We ran PET-MAD-S 1.6 (machine-learned potential) on InGaSbAs (P3m1) and found that its formation energy is -0.30 eV/atom.
We ran DFT (LDA) on La2Ni2GaAs (Imm2) (remark: doubtful: it includes the strain energy of another functional's geometry) and found that its formation energy is -0.79 eV/atom.